According to SevenNet-l3i5 (machine-learned potential), Fe4CoNi in P2/m (remark: doubtful: the cell and its end members may not have kept one structure) has a mixing energy relative to Fe2Co and Fe2Ni in the I4/mmm structure of 10.60 meV/atom.